| compound | space group | case | functional | remark | result | expt. |
|---|---|---|---|---|---|---|
| WCo4Al | P-3m1 | (10-10) surface, 12.0 Å film | HSE06 | - | mean density of states in a window of roughly ±0.2 eV centred on E_F 0.231 states/eV per atom; spin polarization ratio near the Fermi energy 16.87 %; largest local spin magnetic moment μ_spin 2.212 μ_B | - |
| AuCa3Pt2 | Cmmm | - | MACE-MPA-0 (machine-learned potential) | - | formation enthalpy -0.86 eV per atom | - |
| MgO | - | - | HSE06+BSE | - | reflectance at 589 nm 8.103 %; real refractive index (589 nm) 1.796 | refractive index = 1.73 (at 589 nm) |
| Ti2VRuO6 | R3 | neutral Ti-on-Ru antisite, 40-atom cell, from the pure elements | r2SCAN+rVV10 | doubtful: it includes the strain energy of another functional's geometry | formation energy -5.25 eV | - |
| AlBLi2S4 | I-4 | substitutional Si on the B site (Si_B), substitution level 1/8 | r²SCAN | - | energy of substitution 1.47 eV | - |
| H4PdRb2 | I4/mmm | substitutional Cs on the Rb site (Cs_Rb), substitution level 1/8 | PBEsol | - | calculated widest gap in the density of states around E_F 2.547 eV; calculated HOMO-LUMO energy gap ΔE_HL 2.547 eV | - |
| Ag3PdSc4 | P4/mmm | (110) facet, 4.7 Å thin film | HSE06 | - | work function φ 3.50 eV | - |
| Ba2SrCa | R3m | - | TASK | - | calculated energy gap 0.00 eV | - |
| ClZr | - | neutral Cl antisite on the Zr site (Cl_Zr) in a sheet, 36 atoms per supercell | SOGGA | doubtful | work function φ 4.36 eV | - |
| Ca3Cu2Pt7 | C2/m | neutral Ca-site vacancy (V_Ca) (16-fold site), 36-atom supercell, referenced to the pure elements | HSE06 | doubtful: it includes the strain energy of another functional's geometry | formation energy 3.27 eV | - |
| TiW2AgAl5 | Fmm2 | (010) surface, 13.5 Å film | SG4 | - | mean density of states in a window of roughly ±0.2 eV centred on E_F 0.701 states/eV per atom | - |
| AlMn3V2 | P4/mmm | (110) facet, 8.1 Å thin film | r²SCAN | doubtful | work function φ 4.58 eV | - |
| Y2CoAl | P4/mmm | (110) surface, 4.8 Å film | PBEsol+SOC | - | work function φ 2.96 eV | - |
| CoGeTe | Pbca | - | r²SCAN | - | average volume per atom 17.8 Å3/atom | - |
| Rh3PtGa2 | P2/m | neutral Rh-on-Ga antisite, 24-atom cell | r²SCAN | - | average outward displacement of the defect's nearest neighbors 0.005 Å; displacement d_max of the most displaced host atom 0.112 Å | - |
| TlSnGaF6 | P3 | Ag substituting for Sn, 1 in 6 | r²SCAN | - | energy of substitution 2.72 eV | - |
| As2O3 | P2_1 | two-dimensional structure, number of layers: 1 | LDA | - | IP 6.28 eV | - |
| CuO6Ta2 | Imm2 | (100) facet, 8.5 Å thin film | HSE06 | - | average nearest-neighbor distance 1.883 Å; film thickness (nucleus to nucleus) 8.290 Å; closest atom–atom distance 1.805 Å | - |
| A15 AuTa3 | Pm-3n | - | r2SCAN+SOC | - | mean density of states in a window of roughly ±0.4 eV centred on E_F 1.030 states/eV per atom | - |
| AuNiSn4 | P4/mmm | neutral C at an interstitial site (C_i), 24 atoms per supercell | r²SCAN | - | displacement d_max of the most displaced host atom 0.455 Å | - |
| La2MgO6Si | R-3 | substitutional Cu on the Mg site (Cu_Mg), substitution level 1/7 | PBEsol | - | cell spin magnetic moment 1 μ_B; largest local spin magnetic moment μ_spin 0.639 μ_B | - |
| AgCuHgGeSe4 | I-4 | neutral Ag-on-Ge antisite, 32-atom cell, from the pure elements | HSE06 | doubtful: it includes the strain energy of another functional's geometry | formation energy 2.77 eV | - |
| Hf5N7Zr2 | I4/mmm | - | PBEsol | - | formation enthalpy -1.90 eV per atom | - |
| Pt2Si2TiZr | R3m | (11-20) facet, 8.4 Å thin film | PET-MAD-S 1.6 (machine-learned potential) | - | surface energy γ 2.10 J m-2 | - |